[DFT (PBE)] FeCo2Ni in Pmm2: energy of formation = -0.01 eV/atom
[DFT (PBE)] HfSi2O6 in C2: energy of formation = -2.96 eV/atom